formula, symmetry, system, method, remark, result
CoCuO₈Rh₄, F4̄3m, -2.25% uniaxial strain along [001], PET-OMat-S (machine-learned potential), -, elastic strain energy 2.006 meV/atom; tension-positive uniaxial stress -2.501 GPa
AlB₅N₆, Cm, "+2.4% biaxial strain in the (001) plane, other dimensions held", LDA, -, elastic strain energy 19.79 meV/atom; half-trace of the in-plane stress tensor (compression negative) 19.81 GPa
B₆Mg₂W, P6/mmm, "+2% biaxial strain in the (0001) plane, other dimensions held", PET-OMat-S (machine-learned potential), -, elastic strain energy 13.55 meV/atom; half-trace of the in-plane stress tensor (compression negative) 10.85 GPa
AlC₂Ta₃ MAX phase, -, -2.25% uniaxial strain along [0001], SevenNet-l3i5 (machine-learned potential), -, elastic strain energy 3.915 meV/atom; tension-positive uniaxial stress -4.071 GPa
CHf₆N₃, Pm, "+1.5% biaxial strain in the (100) plane, other dimensions held", PET-OMAD-S (machine-learned potential), -, elastic strain energy 8.858 meV/atom; half-trace of the in-plane stress tensor (compression negative) 6.585 GPa
ordered SrZr₀.₅Ti₀.₅O₃, I4/m, +0.75% biaxial strain in the (100) plane, PBEsol, -, elastic strain energy 1.361 meV/atom; half-trace of the in-plane stress tensor (compression negative) 2.492 GPa
Co₂FeMnNi₄, Pmm2, +4.5% shear strain between [010] and [001], PET-OMat-S (machine-learned potential), -, elastic strain energy 9.223 meV/atom; σ_shear 5.926 GPa
PbSn, R3̄m, +3% biaxial strain in the (10-10) plane, PBE, doubtful, elastic strain energy 1.944 meV/atom
HfSe₈Sn₃, -, "sheet, +1% biaxial strain in its plane", PET-OMAD-S (machine-learned potential), -, elastic strain energy 1.865 meV/atom; avg. in-plane σ_2D (tension > 0) 0.705 N/m
ordered Si₀.₅Ge₀.₅, P6̄m2, -0.5% biaxial strain in the (10-10) plane, LDA, -, elastic strain energy 0.657 meV/atom; half-trace of the in-plane stress tensor (compression negative) -1.035 GPa
N₄Nb₂TaZr, Pmm2, +1.2% biaxial strain in the (001) plane, SevenNet-l3i5 (machine-learned potential), -, elastic strain energy 4.951 meV/atom; half-trace of the in-plane stress tensor (compression negative) 5.869 GPa
ordered Si₀.₅Sn₀.₅, Cm, +2% biaxial strain in the (001) plane, PBEsol, -, elastic strain energy 7.020 meV/atom; half-trace of the in-plane stress tensor (compression negative) 2.051 GPa
BiS₃Sb, C2, +3.6% biaxial strain in the (100) plane, CHGNet 0.3.0 (machine-learned potential), doubtful: it relaxed to a cell whose proportions differ from the given one's by over 8%, elastic strain energy 3.436 meV/atom; half-trace of the in-plane stress tensor (compression negative) 0.495 GPa
HfN₅Ti₃V, Cm, "+2% biaxial strain in the (100) plane, other dimensions held", MACE-MPA-0 (machine-learned potential), -, elastic strain energy 13.57 meV/atom; half-trace of the in-plane stress tensor (compression negative) 10.49 GPa
Nb₃O₈Ti, Cmmm, -1.5% uniaxial strain along [010], MACE-MPA-0 (machine-learned potential), -, elastic strain energy 2.810 meV/atom; tension-positive uniaxial stress -5.049 GPa
wadsleyite (dimagnesium silicate), -, +1% uniaxial strain along [001], rigid-ion Morse (force field), -, elastic strain energy 0.528 meV/atom; tension-positive uniaxial stress 1.684 GPa
cubic lanthanum titanium trioxide, -, -2.4% biaxial strain in the (001) plane, PBEsol, doubtful, elastic strain energy 16.76 meV/atom
GeSi5, I-4m2, -1.5% biaxial strain in the (001) plane, GFN1-xTB (tight binding), -, elastic strain energy 4.155 meV/atom; half-trace of the in-plane stress tensor (compression negative) -2.014 GPa
CrSi₄W, Cmmm, -1.6% biaxial strain in the (001) plane, PET-OMAD-S (machine-learned potential), -, elastic strain energy 11.11 meV/atom; half-trace of the in-plane stress tensor (compression negative) -9.208 GPa
Ba₂OS, R3̄m, "+2% biaxial strain in the (0001) plane, other dimensions held", PBEsol, -, elastic strain energy 7.531 meV/atom; half-trace of the in-plane stress tensor (compression negative) 2.416 GPa
K2Sb2Al2O7, P-3m1, +1.2% shear strain between [1-100] and [0001], PBE+D3, -, elastic strain energy 0.080 meV/atom; σ_shear 0.122 GPa
copper thiogallate, P3m1, -2% biaxial strain in the (0001) plane, PET-OMat-S (machine-learned potential), -, elastic strain energy 7.001 meV/atom; half-trace of the in-plane stress tensor (compression negative) -2.959 GPa
Ba₃O₉Ti₂Zr, Pmm2, "+2% uniaxial strain along [001], other dimensions held", PBEsol, -, elastic strain energy 2.622 meV/atom; tension-positive uniaxial stress 3.355 GPa
Re2MoO9, P4/mmm, -1.2% biaxial strain in the (001) plane, PET-MAD-S 1.6 (machine-learned potential), -, elastic strain energy 8.094 meV/atom; half-trace of the in-plane stress tensor (compression negative) -8.434 GPa